DFT results

* α-cristobalite SiO2(101) surface with 4.9 single silanol groups per nm², band of the antisymmetric Si-O stretch of O bonded to two Si (one mode per cell) at the reacting site before the step O-SiMe3* + SiCl4 → O-SiCl3* + SiMe3Cl (earlier: SiMe3(NMe2) binds at O-H and loses NMe2 as HNMe2), cell covering 1.6 square nanometres: rev-vdW-DF2 average length of the stretching bonds 1.640 angstrom
* adsorbate-free Ir(111), band of the symmetric C-H stretch of CH2 bonded to C and Ir (mixed with the antisymmetric C-H stretch of CH3 bonded to C; one mode per cell) at the reacting site before the step Et* + H* → C2H6 (earlier: C2H6 dissociates at a bond to H), cell covering 1.0 square nanometres: r2SCAN+rVV10 average length of the stretching bonds 1.094 angstrom, Cartesian IFC between the bonded atoms in the bond direction 29.7 eV/Å², weight of the assigned motion in the band 58 %
* cubic (zinc-blende) ZnS(110) with H2S adsorbed two-thirds molecularly and one-third dissociatively as SH and H, at one molecule per surface Zn site, band of the symmetric C-H stretch of CH3 bonded to Si (3 modes per cell) at the reacting site after the step S-H* + SiMe3(NMe2) → S-SiMe3* + HNMe2, cell covering 1.2 square nanometres: DFT-PBEsol (remark: the product may have lower forms) average length of the stretching bonds 1.104 angstrom
* aminated monoclinic HfO2(001), with 3.8 bridging NH2 and 3.8 bridging OH per nm², band of the N-H stretch of NH bonded to two Hf and Mo (one mode per cell) at the reacting site after the step N-H* + MoO2Cl2 → N-MoO2Cl* + HCl, 1.1 nm² cell: r2SCAN+rVV10 (remark: the product may have lower forms) average length of the stretching bonds 1.018 angstrom, Cartesian IFC between the bonded atoms in the bond direction 40.5 eV/Å²
* a-InGaZnO4 terminated by OH at an areal density of 6.9 nm⁻², band of the Si-O stretch of O bonded to Ga and Si (mixed with the Ga-O stretch of O bonded to Ga and Si; one mode per cell) at the reacting site before the step O-H* + O-SiH3* → (O)2SiH2* + H2 (earlier: SiH3(NiPr2) binds at O-H and loses NiPr2 as HNiPr2), cell covering 1.2 square nanometres: r2SCAN+rVV10 (remark: one small patch, and a learned potential made the glass) average length of the stretching bonds 1.620 angstrom, Cartesian IFC between the bonded atoms in the bond direction 28.8 eV/Å², weight of the assigned motion in the band 61 %
* bare Rh(111), band of the Al-Cl stretch of Cl bonded to Al and Rh (one mode per cell) at the reacting site after the step AlCl3 → AlCl2* + Cl*, 1.0 nm² cell: rev-vdW-DF2 (remark: the product may have lower forms) average length of the stretching bonds 2.257 angstrom
* pristine (0001) facet of alpha-Al2O3, band of the antisymmetric Mo-F stretch of F bonded to Mo (one mode per cell) at the reacting site after the step MoF6 → MoF5* + F*, cell covering 1.4 square nanometres: r2SCAN+rVV10 (remark: the product may have lower forms) average length of the stretching bonds 1.854 angstrom, Cartesian IFC between the bonded atoms in the bond direction 21.0 eV/Å²
* otherwise clean Si(001)-2×1, band of the Si-H stretch of SiH bonded to two Si and Sn (one mode per cell) at the reacting site before the step H* + H* → H2(g) (at the two atoms of one dimer (Si-H and Sn-H)), 2.4 nm² cell: DFT-PBEsol average length of the stretching bonds 1.507 angstrom